Simulation summary

Calculations on monoclinic Cu3CoRh2O6 (C2/m, No. 12) with r2SCAN+U yield an atomic volume of 11.1 A^3/atom.
With r2SCAN+U, we obtain for Ni5O8 (P63mc) a formation energy per atom of -0.85 eV per atom.
With DFT-r2SCAN, we obtain for rhombohedral Mg13GeO12 (R-3m, No. 166) a formation energy per atom of -2.72 eV per atom.
Calculations on rhombohedral Sm6OsO12 (R-3, No. 148) with DFT-HSE06 yield a highest Γ-point phonon frequency without LO–TO splitting (HSE06) of 752 1/cm, a HSE06 I_IR of the most intense line of 6224 km/mol per formula unit, a volume-normalised total infrared band strength at the HSE06 level of 71.26 km/mol per Å³, a relative contribution of the most intense peak to the total infrared intensity at the HSE06 level of 32 % and a ν (strongest IR line, HSE06) of 330 1/cm.
With DFT-HSE06, we obtain for orthorhombic ZnMnS2 (Pna21, No. 33) a phonon mean free path at which the normalized cumulative κ_L reaches 0.5 (BTE with HSE06, T = 300 K) of 248.9 nm and a fractional four-phonon scattering rate Γ_4/Γ_tot of heat-carrying phonons at 300 K from the HSE06 Boltzmann transport equation (BTE) of 21.6 %.
With r2SCANh, we obtain for monoclinic Na2LiSrCa2Mg3Sb2PTe3 (Cm, No. 8) an atomic volume of 28.4 A^3/atom.
Calculations on Nd4Ga2O9 (P21/c) with a photodiode's simulation (drift-diffusion, with HSE06's gap and AMSET on r2SCAN's bands) yield a photodiode f_3dB of 6.34 GHz, a bandwidth × quantum efficiency of 6.34 GHz, a saturation current density J_sat of 1320.7 A/cm² and a quantum efficiency under 213 nm illumination of 100 %.
With r2SCAN+rVV10, we obtain for trigonal Li3TaMo2Os2Ir4 (P-3m1, No. 164) a calculated density of 15.48 g/cm³, a signed distance to the hull of all other phases (positive above) of 72 meV/atom, a crystal binding energy relative to isolated atoms of 6.34 eV per atom and a DOS(E_F) of 0.152 per eV per atom.